First-principles data

[transition-state theory on r2SCAN+rVV10] a-HfO2 (6.7 OH/nm²), reaction O-H* + HfCp(NMe2)3 → O-Hf(C5H5)(NMe2)2* + HNMe2 (HfCp(NMe2)3 = (cyclopentadienyl)tris(dimethylamido)hafnium) at a full inhibitor layer of 2,2,6,6-tetramethyl-3,5-heptanedione (enol) (bound by Hthd + OH* → C11H19O2* + H2O; 1.7 per nm²), less one molecule per cell,, 1.19 nm² cell, gas at 10 Pa (remark: not checked against measurements; one patch of a glass that a learned potential made; with estimated vibrations): Arrhenius activation energy for reaction from the adsorbed state (250 °C) = 0.22 eV, log10 of the frequency factor for reaction of the adsorbed molecule in s⁻¹ at 250 °C = 11.0, log10(k/s⁻¹) from the adsorbed state at 250 °C = 8.8, log10 of the back-reaction rate constant in s⁻¹ at 250 °C = 10.3, log10 γ (γ = reaction probability per collision) at 250 °C = -0.6
[r2SCAN+rVV10] one sodium atom on an unsupported 1H-phase WS2 monolayer with one sulfur vacancy on the upper side (remark: this method missed its lab check): E_bind at the most favourable binding site, free-atom reference, positive when bound = 2.19 eV, E_TS (through-sheet penetration, free atom = 0) = 6.44 eV, energy of the Na atom at its global minimum site, bulk Na as reference = -1.06 eV, transition-state energy for passing through the sheet, relative to bulk Na = 7.58 eV, energy relative to an adatom on the pristine sheet at its deepest site = -1.15 eV, transition-state energy for passing through the sheet, relative to an adatom on the pristine sheet = 7.49 eV
[PBE0-D3(BJ)//ωB97X-D3(BJ)] gas-phase DEA reaction SiCl2I + e⁻ → SiCl2 + I⁻ (remark: not checked against measurements): thermochemical threshold at 0 K = -1.35 eV
[DFT (PBEsol)] α-Al2O3, beryllium on the aluminum site, charge -1, Be relaxed off the site: interatomic distance from Be to each of its 3 nearest O among the neighbours of Be and of its original site = 1.65 Å, spring constant for stretching between beryllium and each of the 3 closest oxygen atoms adjacent to it or to its initial position = 5.3 eV/Å², beryllium–oxygen separation for the 4th to 6th nearest O atoms in the combined coordination environment of Be and its original site = 2.41 Å, stretching constant k(Be–O) for the 4th–6th nearest O among atoms neighboring Be or its starting site = -2.4 eV/Å²
[r2SCAN+rVV10] pristine W(110), H2O adsorbed on a full inhibitor layer of acetic acid (bound by AcOH → C2H3O2* + ½ H2; 7.4 per nm²), 1.48 nm² cell: shortest adsorbate–surface H–O distance (H of the adsorbate, O of the surface) = 2.07 Å, adsorbate net charge from Bader analysis = -0.01 e
[DD-r2SCAN] 2H-AlN, nitrogen on the aluminum site, net spin 1 μB at charge +1 and 0 μB at charge 0 (remark: the carrier changes its orbital on the way; such barriers missed their lab check, and real ones can be far lower): non-radiative hole-capture barrier by Marcus theory, starting from charge state 0 = 0.40 eV
[rev-vdW-DF2 on r2SCAN+rVV10 geometries] Si-rich hydrogenated amorphous silicon nitride (a-SiN:H, 13 at.% H, Si52N56H16 supercell), reaction Si-N + H2 → Si-H + H-N of one molecule with one Si-N bond, mean over 3 typical bonds (remark: barely checked against measurements; the glass is a bond-switching model; probably about 0.2 eV too low, to judge by coupled cluster on molecules; at some sites the attacked bond doesn't fully break; at some sites a higher saddle may lie on the way): energy of the activated complex relative to the free gas and the bare glass = 2.42 eV, reaction barrier measured from the molecule's most stable state beside the bond = 2.29 eV
[rev-vdW-DF2] NH2-covered Si-terminated HfSi(210) surface (cell axes b < c < a), 1.07 nm² cell (remark: not checked against measurements): mean energy of formation per adsorbate from NH3(g) and H2(g) at 0.9 per nm² = -0.85 eV, mean energy of formation per adsorbate from NH3(g) and H2(g) at 3.7 per nm² = -0.83 eV, mean energy of formation per adsorbate from NH3(g) and H2(g) at 5.6 per nm² = -0.78 eV, mean energy of formation per adsorbate from NH3(g) and H2(g) at 7.5 per nm² = -0.71 eV, mean energy of formation per adsorbate from NH3(g) and H2(g) at 11.2 per nm² = -0.45 eV, mean energy of formation per adsorbate from NH3(g) and H2(g) at 15.0 per nm² = -0.11 eV
[scalar-relativistic r2SCAN] an isolated pair of neutral H and P atoms, lowest electronic state found, the interaction energy over the bare nuclei's repulsion (remark: not checked against measurements): V(r)/[Z₁Z₂e²/(4πε₀r)] at a separation of 0.25 Å = 0.292, V(r)/[Z₁Z₂e²/(4πε₀r)] at a separation of 0.3 Å = 0.248, V(r)/[Z₁Z₂e²/(4πε₀r)] at a separation of 0.35 Å = 0.214, V(r)/[Z₁Z₂e²/(4πε₀r)] at a separation of 0.4 Å = 0.186, V(r)/[Z₁Z₂e²/(4πε₀r)] at a separation of 0.45 Å = 0.161, V(r)/[Z₁Z₂e²/(4πε₀r)] at a separation of 0.5 Å = 0.138
[rev-vdW-DF2] reaction Ru(PhEt)(chd)* → Ru(chd)* + PhEt* on Ru(0001) precovered with 5.0 O per nm², 1.59 nm² cell, PhEt: ethylbenzene, chd: 1,3-cyclohexadiene (remark: this method missed its lab check on clean surfaces' barriers; the clean surface's value is doubtful; DFT didn't follow the whole path; the saddle is mainly another motion than the bond's breaking): ΔE_TS relative to the clean surface (gas-phase reference for both) = -0.21 eV
[r2SCAN meta-GGA] amorphous oxide of In and Ga in the atomic ratio 1:1, 12 O atoms (those within 4 Å of the defect) at an O vacancy (charge +2; the missing O was bonded to 1 In and 2 Ga; nearest metals In at 2.1 Å, Ga at 2.2 Å, Ga at 2.3 Å, Ga at 2.7 Å and Ga at 3.2 Å) (remark: not checked against measurements; a learned potential made the glass; includes a lasting rearrangement of the glass; without the cell's charged background, about 0.2 eV higher per unit of positive charge): site-averaged initial-state O 1s CLBE shift relative to the same sites without the defect = 0.01 eV
[DD-RSH-CAM] α-AlF3 in R-3c, interstitial Cl (remark: the guest may have taken a host atom's site; this charge state isn't settled): shortest Cl–F separation, defect charge +5 = 1.48 Å
[r2SCAN on r2SCAN+rVV10 geometries] α-cristobalite SiO2 (101) with silanol number α_OH = 4.9 nm⁻² (single silanols), C atom (in C7H20HfN3; bonded to 3 H and N; one of 3 alike) of the adsorbed product of the step O-Hf(NEtMe)3* + MeNH2 → O-Hf(NHMe)(NEtMe)2* + HNEtMe (earlier: Hf(NEtMe)4 binds at O-H and loses NEtMe as HNEtMe), coverage 0.61 per nm² (remark: the product may have lower forms): net Bader charge of the carbon atom in the ground state = 0.38 e, atoms-in-molecules (AIM) charge on C with the core vacancy present and its charge counted = -0.75 e, number of electrons gained by the adsorbate on core-hole formation from Bader analysis, which overestimates the charge transfer = 0.09, range (max − min) of C 1s shifts over like atoms in the initial-state approximation = 0.38 eV
[transition-state theory on rev-vdW-DF2//r2SCAN+rVV10] TiN(100) (clean surface), reaction MoCl5 → MoCl4* + Cl* at a full inhibitor layer of butylamine (bound by BuNH2 → C4H10N* + ½ H2; 5.6 per nm²), 1.78 nm² cell, gas at 10 Pa (remark: not checked against measurements; a product has no bond to the surface, and might desorb; from a constrained structure, not a true saddle; the adsorbed precursor is ionized, so this holds only at about one per cell; the product can fall back, so it assumes a further step that takes 1 s; with estimated vibrations): log10 of the net turnover frequency in s⁻¹ at 250 °C, neglecting competing reactions = -2.6, log10 of the net turnover frequency in s⁻¹ at 400 °C, neglecting competing reactions = -5.4, log10 of the net turnover frequency in s⁻¹ at 550 °C, neglecting competing reactions = -7.1
[r2SCAN meta-GGA] InGaZnO4 in P2/m, W on In's site next to a vacancy of Zn, with its cations ordered, in its lowest form at each charge (remark: not checked against measurements): lowest principal elastic dipole moment at charge +1 and E_F = E_v (positive sign: defect expands the lattice) = -9.0 eV, intermediate principal double-force moment of the defect (elastic dipole, positive = expansive), charge +1, Fermi level at the top of the valence band = -1.9 eV, maximum eigenvalue of the elastic dipole tensor P_ij for q = +1 and E_F = E_VBM (positive = expansive) = -1.0 eV
[a mean-field microkinetic model on optB88-vdW//rev-vdW-DF2 (worse than guessing on published processes)] thermal atomic layer deposition of Ir on Ir(111) from IrH(CO)4 and O2, with IrH(CO)4 dosed first, doses: 10 Pa for 2 s then 100 Pa for 10 s, with 5 s purges (remark: this model missed its lab check; the model has no sink for the precursor's carbon, so any that stays limits growth; unlimited, CVD-like growth from an endless supply of gas; the outcome rests on a by-product's vapour pressure, which is very unsure): net growth per cycle (GPC) of Ir at 400 °C = 120000 atoms/nm²
[RPBE] substitutional Cl on the Al site at the NiAl(110)/Ru(0001) coincidence interface, one solute atom per 0.93 nm², matched at 8:15 surface cells, rotated by 30°, Ru strained by -0.2% and -2.2% (remark: the same calculation in r2SCAN missed its lab check; an idealized interface, with no sites tried inside the Ru; the conductor would break within itself first): change in ideal work of separation per segregant atom, Rice-Wang thermodynamic model, segregant on the Ru fracture surface (negative if embrittling) = -3.24 eV
[PBEsol on HSE06 geometries] c-Si, chromium on a lattice site, charge -1, spin 3/2, about C3v symmetry, nucleus: Si with 4 Si at 2.36 Å, 5.95 Å from the atom with the most spin, mean of 6 alike: local spin population from Voronoi analysis = -0.006 electrons
[r2SCAN+rVV10] zinc blende GaN with Gd on 41.7% of the cation sites, stress-free, one quasi-random Ga28Gd20N48 cell (remark: the same calculation in HSE06 missed its lab check; 4f levels left out): theoretical band-gap energy (counting any defect levels) = 1.79 eV
[ωB97X-D3(BJ)] gaseous PFCl⁺, singlet, cation of: chlorofluorophosphorus: zero-point vibrational energy = 0.125 eV
[LAK + Landauer transport] Ru_Al at the Σ5(310)[001] STGB in RuAl (CsCl structure), 3.55 solute atoms per nm² (remark: the same calculation in r2SCAN missed its lab check on pure metals' clean boundaries; may not be converged): RA_doped − RA_clean = 0.15 fΩ m², resistance-area product = 2.72 fΩ m², mean probability of electron backscattering at the interface = 78.0 %, Landauer conductance per unit cross-sectional area = 0.2864 ×10¹⁵ S/m²
[r2SCAN+rVV10] La2Si2O7 in non-crystalline form, reaction La-O + H2O → La-OH + H-O of one molecule with one La-O bond, at one 2.64 Å bond picked as typical, with the attacked La bonded to 8 O, and the leaving O to 1 Si and 3 La at angles of 94°, 98° and 113° to the bond, with the molecule beside it, before it reacts (remark: a learned potential made the glass; other bonds change too): La–O distance (attacked atom to leaving atom) = 2.59 Å, La–O_mol distance at the attacked La = 2.54 Å, separation between the incoming molecule's O and the transferred H = 1.00 Å, distance of the transferred hydrogen atom from the leaving oxygen atom = 2.81 Å
[HSE06 hybrid DFT] hawleyite (CdS), interstitial boron atom, with the pure elements as reservoirs (remark: a lower state may be missing; not checked against measurements): formation energy (E_F = E_g/2) = 1.83 eV, q minimizing the formation energy E_f(q) at E_F = E_g/2 above the VBM = 3 e, formation energy (charge +3, Fermi level at VBM) = -1.33 eV, formation energy (charge +1, Fermi level at VBM) = 1.83 eV
[PBEsol ΔSCF on r2SCAN+rVV10 geometries] bare Mo(110) surface, surface Mo atom (bonded to 10 Mo, and to O of the adsorbate; 0.1 Å above the adsorbate-free surface's top heavy atom; one of 2 alike) beside intact adsorbed MeCHO, coverage 0.89 per nm²: binding energy E_b of the molybdenum 3d5/2 level with respect to the Fermi energy after calibration to one experimental line = 227.85 eV, molybdenum 3d5/2 core-electron binding energy shift (ΔCEBE) from the same level in the substrate = -0.05 eV
[ωB97M-V/SMD//B3LYP-D4] wet-etch step in which aqueous OH⁻ breaks the Si-O bond of SiF2-O in a SiF2O(SiH2O) ring model of strained SiO2, 3 further explicit waters, etchant at 1 mol/L, associative path (remark: this method missed its lab check; rough, as its top isn't a saddle): gas-phase electronic term ΔE‡_gas of the Gibbs energy of activation at 25 °C = -13.2 kJ/mol, ΔΔG‡_solv (continuum model, 25 °C) = -4.6 kJ/mol, zero-point energy contribution to the Gibbs free energy of activation at 25 °C = 5.8 kJ/mol, ΔH_therm contribution to ΔG‡(25 °C) = 3.3 kJ/mol, entropy correction (-TΔS) to the Gibbs activation energy at 25 °C = 44.8 kJ/mol
[r2SCAN with half a core hole] amorphous In-Ga-Zn oxide (In:Ga:Zn = 1:1:2), O atom (neighbours Ga at 1.80 Å (which has 4 O), Zn at 1.96 Å (4 O), Zn at 1.96 Å (4 O)), defect-free, quenched sample 2, 1 eV broadening, energy scale calibrated to ZnO's measured peak (remark: such values missed their lab check; a learned potential made the glass): E_onset (O K-edge, σ = 0.25 Mb) = 532.13 eV, center of gravity of the O K-edge absorption from 528 to 548 eV = 538.89 eV, energy of the 1st of 3 peaks in the oxygen K-edge X-ray absorption spectrum = 537.2 eV, hν at the 2nd of 3 O K-edge absorption maxima = 540.7 eV, O K-edge absorption peak energy (3rd of 3 peaks) = 542.7 eV
[rev-vdW-DF2] H-transfer step from adsorbed CH3C(CH)NC(CH3)NC(CH2)CH2 to the Cu(111) surface, CH3C(CH)NC(CH3)NC(CH2)CH2* → CH3C(C)NC(CH3)NC(CH2)CH2* + H* (remark: not checked against measurements): surface reaction energy ΔE, each adsorbate in its own cell = 1.02 eV
[r2SCAN-D4//ωB97X-D3(BJ)] the gas-phase dissociative ionization e⁻ + AsHF2 → AsF2⁺ + H + 2 e⁻ (remark: not checked against measurements): thermochemical threshold at 0 K = 11.92 eV
[r2SCAN+rVV10] (0001) face of beta-Si3N4 bearing 6.0 NH2 and 6.0 NH species per square nanometre, surface N atom (bonded to 3 Si, and to Hf of the adsorbate; 1.2 Å below the adsorbate-free surface's top heavy atom) beside the adsorbed product of the step N-H* + N-Hf(NEtMe)3* → (N)2Hf(NEtMe)2* + HNEtMe (earlier: Hf(NEtMe)4 binds at N-H and loses NEtMe as HNEtMe), coverage 0.67 per nm² (remark: the product may have lower forms): shortest N–Si bond length = 1.75 Å, maximum bond distance r_max(N–Si) = 1.77 Å, interatomic distance of the N-Hf bond (substrate to adsorbate) = 2.49 Å
[optB88-vdW//rev-vdW-DF2] step from cyclo[CCCH2CH2CCHCH2CH]* and O* (initial state) to cyclo[CCCH2CH2CCCH2CH]* and OH* (final state) on the Rh(211) facet (remark: the same calculation in rev-vdW-DF2 missed its lab check): reaction barrier referenced to the separately adsorbed reactants = 1.42 eV
[DD-RSH-CAM] CuAu-ordered Ga0.5Al0.5As in P-4m2, iridium on the aluminum site, an ordered alloy: shortest Ir–As separation, defect charge +2 = 2.35 Å, Ir dopant offset from the lattice site at q = +2 = 0.06 Å, shortest Ir–As separation, defect charge +1 = 2.37 Å, Ir dopant offset from the lattice site at q = +1 = 0.05 Å, shortest Ir–As separation, defect charge 0 = 2.37 Å, Ir dopant offset from the lattice site at q = 0 = 0.25 Å
[HSE06 on r2SCAN geometries] InP in F-43m, shear displacement of 1/6[11-2] across the (111) slip plane, in the glide set, with 2×10²⁰ free electrons per cm³ (remark: not checked against measurements): γ_us (normal relaxation only) = 1110 mJ/m², generalized stacking fault energy (GSFE) at the end of the slip path, relaxed only normal to the fault plane = 19.9 mJ/m²